When near-surface diffusion of atomic S into the Ru(10-10) slab (1.4 S atoms/nm², from the most stable surface site to the most stable site 2.15–4.3 Å below the surface) is calculated with rev-vdW-DF2 + harmonic transition-state theory (remark: not checked against measurements; rough, as the saddle is mainly a motion of other atoms; the saddle leads to a state with a displaced host atom), the rate constant at 200 °C expressed as log₁₀(k/s⁻¹) is -58.2, the rate constant at 300 °C expressed as log₁₀(k/s⁻¹) is -45.9 and the rate constant at 400 °C expressed as log₁₀(k/s⁻¹) is -37.3.
When outward F diffusion at Mo(111) (1.9 F atoms/nm², from the lowest-energy site at a depth of 2.15–4.3 Å to the lowest-energy site within 2.15 Å below the surface) is calculated with r2SCAN+rVV10 + harmonic transition-state theory on rescaled rev-vdW-DF2 geometries and vibrations (remark: not checked against measurements), the rate constant at 200 °C expressed as log₁₀(k/s⁻¹) is 9.1, the rate constant at 300 °C expressed as log₁₀(k/s⁻¹) is 9.8 and the rate constant at 400 °C expressed as log₁₀(k/s⁻¹) is 10.3.
We ran rev-vdW-DF2 + harmonic transition-state theory on outward diffusion of B at the Al-terminated θ-CuAl2(001) surface (1.4 B atoms/nm², from its most stable site 2.15 to 5 Å deep to that up to 2.15 Å deep) (remark: not checked against measurements) and found that its rate constant at 200 °C expressed as log₁₀(k/s⁻¹) is 7.2, its rate constant at 300 °C expressed as log₁₀(k/s⁻¹) is 8.2 and its rate constant at 400 °C expressed as log₁₀(k/s⁻¹) is 8.9.
We ran BEEF-vdW + harmonic transition-state theory on rescaled rev-vdW-DF2 geometries and vibrations on inward diffusion of P at the W(110) surface (1.8 P atoms/nm², from its most stable site on the surface to that 2.15 to 4.3 Å deep) (remark: not checked against measurements; the saddle leads to a state with a displaced host atom) and found that its rate constant at 200 °C expressed as log₁₀(k/s⁻¹) is -78.2, its rate constant at 300 °C expressed as log₁₀(k/s⁻¹) is -62.4 and its rate constant at 400 °C expressed as log₁₀(k/s⁻¹) is -51.4.
When the reaction Si-N + HCl → Si-Cl + H-N of one molecule with one Si-N bond in Si4O5N2 glass (one site selected as typical, initial bond length 1.73 Å, attacked Si linked to 2 O and 2 N, leaving-group N to 3 Si at 107° and 129° to the bond being broken) is calculated with transition-state theory on r2SCAN+rVV10 (remark: not checked against measurements; a learned potential made the glass; may be several orders of magnitude too high; the attacked bond doesn't fully break; no tunnelling or back reaction), the intrinsic rate constant at 25 °C with the molecule in place at the bond (log10 of the value in s⁻¹) is -18.8 and the log10 of the reaction rate per bond in s⁻¹ at 25 °C, in equilibrium with the gas at 1 bar is -18.9.
When outward diffusion of N at the Al-terminated Al3Ti(110) surface (the most weakly bound atom of an adsorbed layer of 5.7 N atoms/nm² (4 per cell), with the others left on the surface, from its most stable site 2.15 to 5 Å deep to that up to 2.15 Å deep) is calculated with r2SCAN+rVV10 + harmonic transition-state theory on rescaled rev-vdW-DF2 geometries and vibrations (remark: not checked against measurements; a lower route may have been missed), the rate constant at 200 °C expressed as log₁₀(k/s⁻¹) is 2.6, the rate constant at 300 °C expressed as log₁₀(k/s⁻¹) is 4.4 and the rate constant at 400 °C expressed as log₁₀(k/s⁻¹) is 5.7.
When outward diffusion of F at the Rh(111) surface (the most weakly bound atom of an adsorbed layer of 5.3 F atoms/nm² (3 per cell), with the others left on the surface, from its most stable site 2.15 to 4.3 Å deep to that on the surface) is calculated with BEEF-vdW + harmonic transition-state theory on rescaled rev-vdW-DF2 geometries and vibrations (remark: not checked against measurements; a host atom moved far off its site; metastable, as a structure with a displaced host atom lies lower; a lower route may have been missed), the rate constant at 200 °C expressed as log₁₀(k/s⁻¹) is 2.0, the rate constant at 300 °C expressed as log₁₀(k/s⁻¹) is 3.8 and the rate constant at 400 °C expressed as log₁₀(k/s⁻¹) is 5.0.
When near-surface diffusion of B away from the bulk in Al/Rh-terminated RhAl(110) (1.3 B atoms/nm², from the lowest-energy site at a depth of 2.15–4.3 Å to the lowest-energy site within 2.15 Å below the surface) is calculated with rev-vdW-DF2 + harmonic transition-state theory (remark: not checked against measurements), the rate constant at 200 °C expressed as log₁₀(k/s⁻¹) is 7.4, the rate constant at 300 °C expressed as log₁₀(k/s⁻¹) is 8.4 and the rate constant at 400 °C expressed as log₁₀(k/s⁻¹) is 9.1.
When inward diffusion of N at the Al-terminated Al3Ta(110) surface (the most weakly bound atom of an adsorbed layer of 4.3 N atoms/nm² (3 per cell), with the others left on the surface, from its most stable site up to 2.15 Å deep to that 2.15 to 5 Å deep) is calculated with rev-vdW-DF2 + harmonic transition-state theory (remark: not checked against measurements), the rate constant at 200 °C expressed as log₁₀(k/s⁻¹) is -3.7, the rate constant at 300 °C expressed as log₁₀(k/s⁻¹) is -0.7 and the rate constant at 400 °C expressed as log₁₀(k/s⁻¹) is 1.3.
When outward diffusion of O at the Si-terminated C49-TiSi2(021) surface (axes a < c < b, the most weakly bound atom of an adsorbed layer of 4.9 O atoms/nm² (4 per cell), with the others left on the surface, from its most stable site up to 2.37 Å deep to that on the surface) is calculated with BEEF-vdW + harmonic transition-state theory on rescaled rev-vdW-DF2 geometries and vibrations (remark: not checked against measurements; the real surface would probably be partly covered by its own adatoms), the rate constant at 200 °C expressed as log₁₀(k/s⁻¹) is 10.9, the rate constant at 300 °C expressed as log₁₀(k/s⁻¹) is 11.2 and the rate constant at 400 °C expressed as log₁₀(k/s⁻¹) is 11.5.
We ran transition-state theory on r2SCAN+rVV10 on the reaction Sn-O + HBr → Sn-Br + H-O of one molecule with one Sn-O bond in SnO2 glass (for one representative 2.05 Å Sn–O bond, attacked Sn coordinated by 6 O, leaving O by 3 Sn, at 102° and 130° to the breaking bond) (remark: not checked against measurements; a learned potential made the glass; other bonds change too; the search is unsure in glasses with a metal; no tunnelling or back reaction) and found that its intrinsic rate constant at 400 °C with the molecule in place at the bond (log10 of the value in s⁻¹) is 12.6 and its intrinsic rate constant at 900 °C with the molecule in place at the bond (log10 of the value in s⁻¹) is 12.9.
When inward diffusion of H on ferromagnetic Ni (100) (1.8 × 10¹⁴ H atoms/cm², from the preferred adsorption site to the preferred site up to 2.15 Å below the surface, tunneling not included) is calculated with r2SCAN+rVV10 + harmonic transition-state theory on rescaled rev-vdW-DF2 geometries and vibrations (remark: the same calculation in rev-vdW-DF2 missed its lab check), the rate constant at 200 °C expressed as log₁₀(k/s⁻¹) is -0.8, the rate constant at 300 °C expressed as log₁₀(k/s⁻¹) is 1.6 and the rate constant at 400 °C expressed as log₁₀(k/s⁻¹) is 3.2.
When the reaction Si-O + H2 → Si-H + H-O of one molecule with one Si-O bond in MgSiO3 glass (at a representative 1.63 Å Si–O bond, with the attacked Si coordinated by 4 O, and the leaving O by 1 Si and 2 Mg at 117° and 125° to that bond) is calculated with transition-state theory on r2SCAN+rVV10 (remark: not checked against measurements; a learned potential made the glass; other bonds change too; the search is unsure in glasses with a metal; the highest of 3 saddles; includes the molecule's move from another atom, where it may react more easily; rough, as the saddle's unstable mode wasn't resolved; a higher saddle may lie on the way; no tunnelling or back reaction), the intrinsic rate constant at 400 °C with the molecule in place at the bond (log10 of the value in s⁻¹) is -2.7 and the intrinsic rate constant at 900 °C with the molecule in place at the bond (log10 of the value in s⁻¹) is 3.8.
When O ingress at the Si-terminated (021) face of ZrSi2 (axes c < a < b, the most weakly bound atom of an adsorbed layer of 4.9 O atoms/nm² (3 per cell), with the others left on the surface, from its most stable site up to 2.58 Å deep to that 2.58 to 5.16 Å deep) is calculated with RPBE + harmonic transition-state theory on rescaled rev-vdW-DF2 geometries and vibrations (remark: not checked against measurements), the rate constant at 200 °C expressed as log₁₀(k/s⁻¹) is 0.1, the rate constant at 300 °C expressed as log₁₀(k/s⁻¹) is 2.3 and the rate constant at 400 °C expressed as log₁₀(k/s⁻¹) is 3.9.
We ran rev-vdW-DF2 + harmonic transition-state theory on H diffusion into the Si-terminated MnP-type RhSi(011) surface (axes b < a < c, the most weakly bound atom of an adsorbed layer of 10.1 H atoms/nm² (8 per cell), with the others left on the surface, from its most stable site up to 2.15 Å deep to that 2.15 to 4.3 Å deep, no tunneling) (remark: not checked against measurements) and found that its rate constant at 200 °C expressed as log₁₀(k/s⁻¹) is 7.2, its rate constant at 300 °C expressed as log₁₀(k/s⁻¹) is 8.3 and its rate constant at 400 °C expressed as log₁₀(k/s⁻¹) is 9.1.
We ran BEEF-vdW + harmonic transition-state theory on rescaled rev-vdW-DF2 geometries and vibrations on Cl ingress at the Si-terminated (011) face of PtSi (axes b < a < c, 1.3 Cl atoms/nm², from its most stable site on the surface to that 2.37 to 4.73 Å deep) (remark: not checked against measurements; rough, as the saddle is mainly a motion of other atoms; the saddle leads to a state with a displaced host atom) and found that its rate constant at 200 °C expressed as log₁₀(k/s⁻¹) is -60.5, its rate constant at 300 °C expressed as log₁₀(k/s⁻¹) is -47.8 and its rate constant at 400 °C expressed as log₁₀(k/s⁻¹) is -38.9.
We ran r2SCAN+rVV10 + harmonic transition-state theory on rescaled rev-vdW-DF2 geometries and vibrations on near-surface diffusion of atomic O into the Pd(111) slab (O overlayer of areal density 5.0 nm⁻² (3 atoms per cell), most weakly held atom penetrating from its optimal site on the surface to its optimal site no more than 2.15 Å beneath it, remainder left adsorbed) (remark: not checked against measurements) and found that its rate constant at 200 °C expressed as log₁₀(k/s⁻¹) is -0.1, its rate constant at 300 °C expressed as log₁₀(k/s⁻¹) is 2.1 and its rate constant at 400 °C expressed as log₁₀(k/s⁻¹) is 3.7.
We ran rev-vdW-DF2 + harmonic transition-state theory on near-surface diffusion of atomic B into the Cu(110) slab (B areal density 1.8 nm⁻², from the energetically preferred site in the top 2.15 Å to that 2.15–4.3 Å below the surface) (remark: not checked against measurements; a host atom moved far off its site) and found that its rate constant at 200 °C expressed as log₁₀(k/s⁻¹) is 3.0, its rate constant at 300 °C expressed as log₁₀(k/s⁻¹) is 4.7 and its rate constant at 400 °C expressed as log₁₀(k/s⁻¹) is 5.9.
We ran r2SCAN+rVV10 + harmonic transition-state theory on rescaled rev-vdW-DF2 geometries and vibrations on F ingress at the Sc-terminated (010) face of ScSi (axes labelled so that c < a < b, coverage 1.7 nm⁻² F, lowest-energy site on the surface to lowest-energy site ≤ 2.15 Å below it) (remark: not checked against measurements; the saddle leads to a state with a displaced host atom) and found that its rate constant at 200 °C expressed as log₁₀(k/s⁻¹) is -27.7, its rate constant at 300 °C expressed as log₁₀(k/s⁻¹) is -20.7 and its rate constant at 400 °C expressed as log₁₀(k/s⁻¹) is -15.8.
We ran RPBE + harmonic transition-state theory on rescaled rev-vdW-DF2 geometries and vibrations on outward diffusion of H at the Si-terminated hexagonal MoSi2(10-11) surface (the most weakly bound atom of an adsorbed layer of 9.8 H atoms/nm² (7 per cell), with the others left on the surface, from its most stable site up to 2.15 Å deep to that on the surface, no tunneling) (remark: not checked against measurements) and found that its rate constant at 200 °C expressed as log₁₀(k/s⁻¹) is 11.6, its rate constant at 300 °C expressed as log₁₀(k/s⁻¹) is 11.9 and its rate constant at 400 °C expressed as log₁₀(k/s⁻¹) is 12.1.
When the reaction Si-O + HBr → Si-Br + H-O of one molecule with one Si-O bond in amorphous SiO2 containing one OH for every six silicon atoms (simulated as Si36O75H6) (attack at the Si of one SiO4 unit, 1.59 Å bond taken as typical, leaving O shared by 2 Si with a bridging angle of 172°) is calculated with transition-state theory on r2SCAN+rVV10 (remark: not checked against measurements; the glass is a bond-switching model; may be several orders of magnitude too high; rough, as the saddle's unstable mode wasn't resolved; the attacked bond doesn't fully break; no tunnelling or back reaction), the intrinsic rate constant at 25 °C with the molecule in place at the bond (log10 of the value in s⁻¹) is -7.5 and the log10 of the reaction rate per bond in s⁻¹ at 25 °C, in equilibrium with the gas at 1 bar is -24.3.
We ran rev-vdW-DF2 + harmonic transition-state theory on outward diffusion of F at the Al-terminated NiAl(100) surface (the most weakly bound atom of an adsorbed layer of 4.5 F atoms/nm² (3 per cell), with the others left on the surface, from its most stable site 2.15 to 4.3 Å deep to that up to 2.15 Å deep) (remark: not checked against measurements) and found that its rate constant at 200 °C expressed as log₁₀(k/s⁻¹) is 11.5, its rate constant at 300 °C expressed as log₁₀(k/s⁻¹) is 11.7 and its rate constant at 400 °C expressed as log₁₀(k/s⁻¹) is 11.8.
We ran transition-state theory on r2SCAN+rVV10 on the reaction Te-O + NH3 → Te-NH2 + H-O of one molecule with one Te-O bond in amorphous TeO2 (at one 2.12 Å bond picked for a low product, with the attacked Te bonded to 4 O, and the leaving O to 2 Te at an angle of 141° to the bond) (remark: not checked against measurements; a learned potential made the glass; other bonds change too; may be several orders of magnitude too high; the highest of 2 saddles; rough, as the saddle's unstable mode wasn't resolved; no tunnelling or back reaction) and found that its intrinsic rate constant at 25 °C with the molecule in place at the bond (log10 of the value in s⁻¹) is 11.9 and its log10 of the reaction rate per bond in s⁻¹ at 25 °C, in equilibrium with the gas at 1 bar is -18.3.
We ran BEEF-vdW + harmonic transition-state theory on rescaled rev-vdW-DF2 geometries and vibrations on inward hopping of N atoms at the RuAl(110) surface with Al/Ru termination (N areal density 1.3 nm⁻², from the energetically preferred site in the top 2.15 Å to that 2.15–4.3 Å below the surface) (remark: not checked against measurements) and found that its rate constant at 200 °C expressed as log₁₀(k/s⁻¹) is -0.9, its rate constant at 300 °C expressed as log₁₀(k/s⁻¹) is 1.5 and its rate constant at 400 °C expressed as log₁₀(k/s⁻¹) is 3.3.
We ran transition-state theory on r2SCAN+rVV10 on the reaction Zn-O + CH3OH → Zn-OCH3 + H-O of one molecule with one Zn-O bond in Zn2SiO4 glass (one representative site: d(Zn–O) = 2.11 Å, attacked Zn neighbors 4 O, leaving O neighbors 1 Si + 3 Zn, ∠Zn–O–X = 83°, 85°, 125° from this bond) (remark: not checked against measurements; a learned potential made the glass; other bonds change too; the search is unsure in glasses with a metal; includes the molecule's move from another atom, where it may react more easily; a higher saddle may lie on the way; no tunnelling or back reaction) and found that its intrinsic rate constant at 400 °C with the molecule in place at the bond (log10 of the value in s⁻¹) is 7.5 and its intrinsic rate constant at 900 °C with the molecule in place at the bond (log10 of the value in s⁻¹) is 9.9.
When inward hopping of Cl atoms at the NiSi(111) surface with Ni/Si termination (axes b < a < c, 1.3 Cl atoms/nm², from its most stable site on the surface to that 2.15 to 4.3 Å deep) is calculated with RPBE + harmonic transition-state theory on rescaled rev-vdW-DF2 geometries and vibrations (remark: not checked against measurements; a whole plane shifted sideways, so it may depend on the slab's size; rough, as the saddle is mainly a motion of other atoms; the saddle leads to a state with a displaced host atom), the rate constant at 200 °C expressed as log₁₀(k/s⁻¹) is -62.1, the rate constant at 300 °C expressed as log₁₀(k/s⁻¹) is -49.2 and the rate constant at 400 °C expressed as log₁₀(k/s⁻¹) is -40.1.
We ran transition-state theory on r2SCAN+rVV10 on the reaction Si-CH3 + H2S → Si-SH + CH4 of one molecule with one Si-CH3 bond in methyl-terminated OSG (SiCOH) with Me/Si ≈ 0.33 (Si30C10O55H30 cell) (at one 1.84 Å Si–C linkage selected for a low-energy final state, target Si bonded to 3 O and 1 C, leaving C to 3 H and 1 Si, with Si–C–X angles of 110°, 111° and 112°) (remark: not checked against measurements; the glass is a bond-switching model; may be several orders of magnitude too high; no tunnelling or back reaction) and found that its intrinsic rate constant at 25 °C with the molecule in place at the bond (log10 of the value in s⁻¹) is -32.7 and its log10 of the reaction rate per bond in s⁻¹ at 25 °C, in equilibrium with the gas at 1 bar is -32.9.
We ran transition-state theory on r2SCAN+rVV10 on the reaction Al-O + CH3OH → Al-OCH3 + H-O of one molecule with one Al-O bond in LaAlO3 glass (at one 1.78 Å bond picked for a low transition state and for a low product, with the attacked Al bonded to 4 O, and the leaving O to 3 Al and 1 La at angles of 91°, 92° and 175° to the bond) (remark: not checked against measurements; a learned potential made the glass; other bonds change too; may be several orders of magnitude too high; the search is unsure in glasses with a metal; the attacked bond doesn't fully break; no tunnelling or back reaction) and found that its intrinsic rate constant at 25 °C with the molecule in place at the bond (log10 of the value in s⁻¹) is 7.4 and its log10 of the reaction rate per bond in s⁻¹ at 25 °C, in equilibrium with the gas at 1 bar is -5.5.
When the reaction Si-O + HCl → Si-Cl + H-O of one molecule with one Si-O bond in amorphous SiO2 of ordinary density, built by bond switching (at one 1.64 Å bond picked for a low transition state, with the attacked Si bonded to 4 O, and the leaving O to 2 Si at an angle of 113° to the bond) is calculated with transition-state theory on r2SCAN+rVV10 (remark: not checked against measurements; the glass is a bond-switching model; may be several orders of magnitude too high; rough, as the saddle's unstable mode wasn't resolved; no tunnelling or back reaction), the intrinsic rate constant at 25 °C with the molecule in place at the bond (log10 of the value in s⁻¹) is -5.2 and the log10 of the reaction rate per bond in s⁻¹ at 25 °C, in equilibrium with the gas at 1 bar is -7.4.
We ran transition-state theory on r2SCAN+rVV10 on the reaction Zn-O + H2 → Zn-H + H-O of one molecule with one Zn-O bond in amorphous InGaZnO4 (at one 2.06 Å bond picked as typical, with the attacked Zn bonded to 5 O, and the leaving O to 2 Zn and 2 In at angles of 84°, 115° and 138° to the bond) (remark: not checked against measurements; a learned potential made the glass; the search is unsure in glasses with a metal; reducing the cations instead may be far more favourable; no tunnelling or back reaction) and found that its intrinsic rate constant at 400 °C with the molecule in place at the bond (log10 of the value in s⁻¹) is 5.8, its log10 of the reaction rate per bond in s⁻¹ at 400 °C, in equilibrium with the gas at 1 bar is -5.0, its intrinsic rate constant at 900 °C with the molecule in place at the bond (log10 of the value in s⁻¹) is 8.6 and its log10 of the reaction rate per bond in s⁻¹ at 900 °C, in equilibrium with the gas at 1 bar is -0.2.
When F diffusing outward at the Ni-terminated δ-phase Ni2Si(100) surface (axes b < a < c, weakest-bound atom of a 9.6 F atoms/nm² adlayer (5 per cell), rest left on the surface, from its most stable site within 2.15 Å below the surface to its most stable surface site) is calculated with RPBE + harmonic transition-state theory on rescaled rev-vdW-DF2 geometries and vibrations (remark: not checked against measurements; the layer reconstructs the surface, and other reconstructions may be lower; a whole plane shifted sideways, so it may depend on the slab's size; the saddle leads to a state with another adatom moved), the rate constant at 200 °C expressed as log₁₀(k/s⁻¹) is 10.5, the rate constant at 300 °C expressed as log₁₀(k/s⁻¹) is 10.9 and the rate constant at 400 °C expressed as log₁₀(k/s⁻¹) is 11.2.
When the reaction Si-Si + HBr → Si-Br + H-Si of one molecule with one Si-Si bond in SiOₓ (amorphous, x = 1.75, cell formula Si40O70) (at one representative 2.35 Å bond, attacked Si coordinated to 3 O and 1 Si, leaving Si coordinated to 3 O and 1 Si at 106°, 109° and 117° to that bond) is calculated with transition-state theory on r2SCAN+rVV10 (remark: not checked against measurements; the glass is a bond-switching model; other bonds change too; may be several orders of magnitude too high; no tunnelling or back reaction), the intrinsic rate constant at 25 °C with the molecule in place at the bond (log10 of the value in s⁻¹) is -20.0 and the log10 of the reaction rate per bond in s⁻¹ at 25 °C, in equilibrium with the gas at 1 bar is -25.5.